Calculated properties

compound, system, theory, remark, result
non-crystalline Si2N2O, "reaction Si-O + CH3OH → Si-OCH3 + H-O of one molecule with one Si-O bond, mean from a sample of 3 typical bonds", rev-vdW-DF2 on r²SCAN+rVV10 geometries, "barely checked against measurements; a learned potential made the glass; probably about 0.2 eV too low, to judge by coupled cluster on molecules; at some sites the attacked bond doesn't fully break; at some sites a higher saddle may lie on the way; at some sites it includes the molecule's move from another atom, where it may react more easily", ΔE‡ relative to the molecule's lowest minimum beside the bond 2.13 eV
α-cristobalite SiO2(101) with single silanols (one OH per surface Si) at 4.9 per nm², "reaction O-SiH(NMe2)2* + NH3 → O-SiH(NH2)(NMe2)* + HNMe2 (co-reactant's ligand exchange; following O-H* + SiH(NMe2)3 → O-SiH(NMe2)2* + HNMe2; the grafted Si is bonded to one O of the surface), 1.63 nm² surface cell", ωB97M-V//r²SCAN+rVV10 with a CCSD(T) cluster correction, r2SCAN+rVV10 missed its lab check on barriers; a higher saddle may lie on the way; the saddle covers only a later part of the step; the saddle may be that of another motion, activation energy (largest minimum-to-saddle rise) 0.72 eV; relative energy of the transition state (zero = separated reactants) 0.06 eV
unpassivated clean GaN(10-10) surface, "reaction NH3(g) → NH2* + H* (dissociative adsorption; NH2 goes to the In atom and H to the N atom) at two bonded surface atoms (bare In and bare N), 1.32 nm² surface cell", ωB97M-V//r²SCAN+rVV10, r2SCAN+rVV10 missed its lab check on barriers, "E_a (relative to the adsorbed state) 0.91 eV; relative energy of the transition state (zero = separated reactants) -0.79 eV; E_a,rev 1.39 eV"
a-BN with sp² hybridization, "reaction B-N + HCl → B-Cl + H-N of one molecule with one B-N bond, at the bond giving the lowest saddle point located", rev-vdW-DF2 on r²SCAN+rVV10 geometries, "barely checked against measurements; the glass is a bond-switching model; probably about 0.2 eV too low, to judge by coupled cluster on molecules; the molecule may have easier ways to react", ΔE‡ relative to the molecule's lowest minimum beside the bond 0.03 eV
"m-HfO2(-111) carrying 2.3 terminal OH/nm², 2.3 bridging OH/nm² and 2.3 H2O/nm²", "reaction O-H* + SiH3(NiPr2) → O-SiH3* + HNiPr2 (first ligand exchange), 1.31 nm² surface cell", r²SCAN+rVV10, this method missed its lab check on barriers; a higher saddle may lie on the way, E_a (relative to the adsorbed state) 0.24 eV; relative energy of the transition state (zero = separated reactants) -0.53 eV
"β-phase Si3N4(0001) with mixed surface termination, 6.0 NH2 plus 6.0 NH per nm²", "etch step (*N)2SiF2 + HF(g) + NH3(g) → (*N)SiF3 + *NH + NH3(g) (HF breaking the Si-N back bond, with NH3 as the proton's relay; once the site has reacted with 1 HF; the site also has a dative bond to *NH2), 1.50 nm² surface cell", HSE06-D3(BJ)//r²SCAN+rVV10, r2SCAN+rVV10 missed its lab check on barriers, "activation energy E_a, referenced to the adsorbed state 1.58 eV; apparent activation barrier relative to the separated reactants 0.23 eV; reverse reaction barrier with the products still adsorbed 1.13 eV"
non-crystalline Nb2O5, "reaction Nb-O + H2 → Nb-H + H-O of one molecule with one Nb-O bond, one bond chosen for a low-lying TS, d(Nb–O) = 3.99 Å, ∠Nb–O–Nb = 55° and 167° from this bond, 6 O on the attacked Nb, 2 Nb on the leaving O", PBE0-D3(BJ) on r²SCAN+rVV10 geometries, "barely checked against measurements; a learned potential made the glass; other bonds change too; probably about 0.2 eV too low, to judge by coupled cluster on molecules; the search is unsure in glasses with a metal; reducing the cations instead may be far more favourable; the attacked bond doesn't fully break", ΔE‡ relative to the molecule's lowest minimum beside the bond 0.74 eV
"stepped Si(001)-(2×1) (rebonded SB steps, otherwise clean)", "reaction Br* + H* → HBr(g) (recombinative desorption) at the two atoms of the upper terrace's last dimer (Si-Br and Ge-H), 4.73 nm² surface cell", HSE06-D3(BJ)//r²SCAN+rVV10, "r2SCAN+rVV10 missed its lab check on barriers; a structure isn't fully relaxed; no saddle was found; other bonds change too; the steps were kept buckled, though a level form with spins is lower in some methods", "reaction barrier 2.48 eV; overall activation energy, largest rise from any state to a later one, with desorption included 2.48 eV"
bixbyite-structure In2O3(111) surface hydroxylated with 3.4 bridge-bonded OH per nm², "reaction O-H* + Sn(OMe)4 → O-Sn(OMe)3* + MeOH (first ligand exchange), 1.78 nm² surface cell", ωB97M-V//r²SCAN+rVV10, r2SCAN+rVV10 missed its lab check on barriers; a lower path may exist; the saddle may be that of another motion, "E_a (relative to the adsorbed state) 1.28 eV; relative energy of the transition state (zero = separated reactants) -2.33 eV; reverse activation barrier measured from the adsorbed final state 0.22 eV; overall activation energy, largest rise from any state to a later one, with desorption included 1.83 eV"
"hydroxylated hexagonal La2O3(0001), with 10.0 OH per nm²", "reaction O-H* + O-La(C5H5)2* → (O)2La(C5H5)* + CpH (later ligand exchange; following O-H* + LaCp3 → O-La(C5H5)2* + CpH; the grafted La is bonded to one O and two OH of the surface), 1.20 nm² cell", rev-vdW-DF2//r²SCAN+rVV10, r2SCAN+rVV10 missed its lab check on barriers, "reaction barrier 0.93 eV; reverse activation barrier measured from the adsorbed final state 0.04 eV; overall activation energy, largest rise from any state to a later one, with desorption included 1.49 eV"
otherwise H-terminated Ge(001)-(2×1), "reaction SiH2Cl* + H* → SiH2* + HCl(g) (elimination from an adsorbed fragment; the group's Cl leaves with the other site's H) at the two atoms of one dimer (Ge-SiH2Cl and Ge-H), 2.56 nm² surface cell", rev-vdW-DF2//r²SCAN+rVV10, not checked against measurements; a lower path may exist, activation barrier relative to the start of the reaction pathway 2.34 eV
ZnF2(110), "ligand transfer F* + HCOOH → HCOO* + HF, which hands HCOO to a top Zn atom (originally bonded to 5 F), 1.65 nm² cell", RPBE//r²SCAN+rVV10, r2SCAN+rVV10 missed its lab check on barriers, "activation energy E_a, referenced to the adsorbed state 1.15 eV; apparent activation barrier relative to the separated reactants 0.51 eV; reverse reaction barrier with the products still adsorbed 0.45 eV"
non-crystalline MgSiO3, "reaction Mg-O + NH3 → Mg-NH2 + H-O of one molecule with one Mg-O bond, at one typical 2.09 Å bond of the attacked MgO5 unit, leaving-group O attached to 1 Si and 3 Mg, its other bonds at 91°, 95° and 104° to this one", r²SCAN+rVV10, "barely checked against measurements; a learned potential made the glass; other bonds change too; probably about 0.2 eV too low, to judge by coupled cluster on molecules; the search is unsure in glasses with a metal; includes the molecule's move from another atom, where it may react more easily; a higher saddle may lie on the way", ΔE‡ relative to the molecule's lowest minimum beside the bond 0.57 eV
non-crystalline Y2O3, "reaction Y-O + H2 → Y-H + H-O of one molecule with one Y-O bond, one bond chosen for a low-lying TS, d(Y–O) = 2.32 Å, ∠Y–O–Y = 96° and 131° from this bond, 6 O on the attacked Y, 3 Y on the leaving O", r²SCAN on r²SCAN+rVV10 geometries, "barely checked against measurements; a learned potential made the glass; other bonds change too; probably about 0.2 eV too low, to judge by coupled cluster on molecules; the search is unsure in glasses with a metal; includes the molecule's move from another atom, where it may react more easily", ΔE‡ relative to the molecule's lowest minimum beside the bond 0.09 eV
otherwise bare GaP(110) surface, "reaction PH3(g) + Cl* → PH2* + HCl(g) (exchange with a surface group; the molecule's H atom bonds to the surface group's Cl atom, and the rest of the molecule stays on the surface) at a surface Ga atom, hydrogen attached to an adjacent phosphorus atom, in-plane cell area 1.25 nm²", rev-vdW-DF2//r²SCAN+rVV10, not checked against measurements; the barrier may be largely the molecule's release from another site; the saddle may be that of another motion, "forward barrier from the adsorbed state 1.58 eV; transition state energy E_TS referenced to the non-interacting reactants 0.57 eV; E(TS) − E(adsorbed products) 0.03 eV; overall activation energy (maximum energy increase from any state to any later state, including desorption) 1.93 eV"
otherwise H-terminated Si(001)-(2×1), "reaction SiH3Cl(g) → SiH2Cl* + H* (dissociative adsorption) at neighbouring atoms of two dimers in one row (bare Si and bare Si), 2.36 nm² surface cell", rev-vdW-DF2//r²SCAN+rVV10, r2SCAN+rVV10 missed its lab check on barriers; a barrierless path may exist, "E_a (relative to the adsorbed state) -0.07 eV; relative energy of the transition state (zero = separated reactants) -0.48 eV; E_a,rev 2.03 eV; energetic span of the reaction path (largest rise from any state to a later one) 0.00 eV"
"fluorinated beta-Ga2O3(010), 11.6 F/nm²", "ligand transfer F* + SiCl(CH3)3 → Cl* + SiF(CH3)3, which hands Cl to a top Ga atom (originally bonded to 3 F and 2 O), 1.37 nm² surface cell", r²SCAN+rVV10, "this method missed its lab check on barriers; the surface is metastable, as it has a lower form", "activation energy E_a, referenced to the adsorbed state 0.68 eV; apparent activation barrier relative to the separated reactants -0.37 eV; reverse reaction barrier with the products still adsorbed 1.36 eV"
amorphous LaAlO3, "reaction Al-O + H2 → Al-H + H-O of one molecule with one Al-O bond, at one 1.76 Å bond picked as typical, with the attacked Al bonded to 4 O, and the leaving O to 2 Al and 1 La at angles of 113° and 125° to the bond", rev-vdW-DF2 on r²SCAN+rVV10 geometries, "barely checked against measurements; a learned potential made the glass; other bonds change too; probably about 0.2 eV too low, to judge by coupled cluster on molecules; the search is unsure in glasses with a metal; includes the molecule's move from another atom, where it may react more easily; the attacked bond doesn't fully break", ΔE‡ relative to the molecule's lowest minimum beside the bond 1.25 eV
TiN(100) surface without adsorbates, "reaction ZrCp(NMe2)3 → Zr(C5H5)(NMe2)2* + NMe2* (dissociative adsorption), 1.16 nm² surface cell", rev-vdW-DF2//r²SCAN+rVV10, r2SCAN+rVV10 missed its lab check on barriers; a structure isn't fully relaxed; crowded by its periodic images; its electronic state is in doubt, "E_a (relative to the adsorbed state) 0.81 eV; relative energy of the transition state (zero = separated reactants) -1.13 eV; E_a,rev 1.25 eV; energetic span of the reaction path (largest rise from any state to a later one) 0.81 eV"
bare Pt(111), "reaction MoF6 → MoF5* + F* (dissociative adsorption), 1.07 nm² cell", rev-vdW-DF2//r²SCAN+rVV10, r2SCAN+rVV10 missed its lab check on barriers; a structure isn't fully relaxed; its electronic state is in doubt; no saddle was found, E_a (relative to the adsorbed state) 0.99 eV; energetic span of the reaction path (largest rise from any state to a later one) 0.99 eV
GaN(10-10) with all outermost Ga and N atoms singly capped by F and H respectively, "etch step *GaF + *N + HF(g) + HF(g) → *GaF-F + *N-H + HF(g) (HF splitting its H-F bond over GaF and N, with a second HF as the proton's relay), 0.99 nm² surface cell", rev-vdW-DF2//r²SCAN+rVV10, not checked against measurements; a higher saddle may lie on the way; a lower path may exist; the molecule first splits at other atoms; the saddle covers only a later part of the step, forward barrier from the adsorbed state 1.97 eV; transition state energy E_TS referenced to the free reactants 1.01 eV
fluorine-passivated α-Al2O3(0001) with 10.2 fluorine atoms per nm², "ligand transfer F* + AlCl(CH3)2 → CH3* + AlFCl(CH3), which hands CH3 to a top Al atom (originally bonded to 2 O and 2 F; already with 2 CH3 in place of as many F), 1.37 nm² surface cell", HSE06-D3(BJ)//r²SCAN+rVV10, r2SCAN+rVV10 missed its lab check on barriers; a lower path may exist; the barrier may be largely the molecule's release from another site; the starting surface has a lower form, "activation energy E_a, referenced to the adsorbed state 2.80 eV; apparent activation barrier relative to the separated reactants 1.19 eV; reverse reaction barrier with the products still adsorbed 0.39 eV"
MgF2(110) surface, "ligand transfer F* + In(CH3)3 → CH3* + InF(CH3)2, which hands CH3 to a top Mg atom (originally bonded to 5 F), 1.58 nm² surface cell", rev-vdW-DF2//r²SCAN+rVV10, r2SCAN+rVV10 missed its lab check on barriers; no saddle was found; the ligand ends on another atom, "activation energy E_a, referenced to the adsorbed state 2.49 eV"
"clean GaAs(110), strained by −3.0% in its plane", "reaction PH3(g) → PH2* + H* (dissociative adsorption; PH2 goes to the Ga atom and H to the As atom) at two bonded surface atoms (bare Ga and bare As), 1.27 nm² cell", HSE06-D3(BJ)//r²SCAN+rVV10, r2SCAN+rVV10 missed its lab check on barriers, "E_a (relative to the adsorbed state) 1.53 eV; relative energy of the transition state (zero = separated reactants) 0.59 eV; E_a,rev 1.21 eV"
"hydroxylated monoclinic ZrO2(001), with 7.5 bridging OH per nm²", "reaction O-H* + WF6 → O-WF5* + HF (first ligand exchange), 1.07 nm² cell", HSE06-D3(BJ)//r²SCAN+rVV10, r2SCAN+rVV10 missed its lab check on barriers, "forward barrier from the adsorbed state 1.00 eV; transition state energy E_TS referenced to the non-interacting reactants -0.54 eV; E(TS) − E(adsorbed products) 1.54 eV; overall activation energy (maximum energy increase from any state to any later state, including desorption) 1.00 eV"
clean InP(110), "reaction H2Se(g) → SeH* + H* (dissociative adsorption; SeH goes to the In atom and H to the P atom) at two bonded surface atoms (bare In and bare P), 1.47 nm² cell", HSE06-D3(BJ)//r²SCAN+rVV10, r2SCAN+rVV10 missed its lab check on barriers, "E_a (relative to the adsorbed state) 0.74 eV; relative energy of the transition state (zero = separated reactants) -0.32 eV; E_a,rev 1.22 eV"
"bare tetragonal W2N(001), of the β-Mo2N type", "etch step NF3(g) → 2 F (each on 1 W) + NF (on 1 W) (NF3 breaking its N-F bond), 1.46 nm² surface cell", r²SCAN+rVV10, "not checked against measurements; no saddle was found; the surface is metastable, as it has a lower form", E_a from the initial state of the path 0.00 eV
unpassivated clean InAs(110) surface, "reaction Sb(CH3)3(g) → Sb(CH3)2* + CH3* (dissociative adsorption; Sb(CH3)2 goes to the As atom and CH3 to the In atom) at two bonded surface atoms (bare In and bare As), 1.57 nm² surface cell", RPBE//r²SCAN+rVV10, r2SCAN+rVV10 missed its lab check on barriers; a higher saddle may lie on the way, "E_a (relative to the adsorbed state) 1.88 eV; relative energy of the transition state (zero = separated reactants) 1.75 eV; E_a,rev 1.72 eV"
non-crystalline La2Si2O7, "reaction Si-O + HBr → Si-Br + H-O of one molecule with one Si-O bond, one representative site, d(Si–O) = 1.66 Å, ∠Si–O–Si = 118°, attacked Si bound to 4 O, leaving O to 2 Si", rev-vdW-DF2 on r²SCAN+rVV10 geometries, "barely checked against measurements; a learned potential made the glass; other bonds change too; probably about 0.2 eV too low, to judge by coupled cluster on molecules; the search is unsure in glasses with a metal; the highest of 3 saddles; includes the molecule's move from another atom, where it may react more easily; next to no barrier is left with zero-point energy; a higher saddle may lie on the way", ΔE‡ relative to the molecule's lowest minimum beside the bond 0.07 eV
clean Ge(001)-(2×1), "reaction SbH3(g) → SbH2* + H* (dissociative adsorption; SbH2 goes to the Ge atom and H to the Sn atom) at neighbouring atoms of two dimers in one row (bare Ge and bare Sn), 2.56 nm² surface cell", RPBE//r²SCAN+rVV10, r2SCAN+rVV10 missed its lab check on barriers; a barrierless path may exist, "E_a (relative to the adsorbed state) 0.49 eV; relative energy of the transition state (zero = separated reactants) 0.34 eV; E_a,rev 0.87 eV"
amorphous GeS2, "reaction Ge-S + NH3 → Ge-NH2 + H-S of one molecule with one Ge-S bond, at one 2.42 Å bond picked for a low product, with the attacked Ge bonded to 2 S, and the leaving S to 2 Ge at an angle of 89° to the bond", rev-vdW-DF2 on r²SCAN+rVV10 geometries, "barely checked against measurements; a learned potential made the glass; probably about 0.2 eV too low, to judge by coupled cluster on molecules; the highest of 2 saddles", ΔE‡ relative to the molecule's lowest minimum beside the bond 0.92 eV
sixfold-coordinated site on ScF3(100), "ligand transfer F* + Si(CH3)4 → CH3* + SiF(CH3)3, which hands CH3 to a top Sc atom (originally bonded to 6 F), 1.62 nm² surface cell", HSE06-D3(BJ)//r²SCAN+rVV10, r2SCAN+rVV10 missed its lab check on barriers, "activation energy E_a, referenced to the adsorbed state 1.99 eV; apparent activation barrier relative to the separated reactants 1.11 eV; barrier for the reverse step, starting from an intermediate 0.96 eV; overall energy barrier, desorption included (largest energy rise from any state to any later state) 2.19 eV"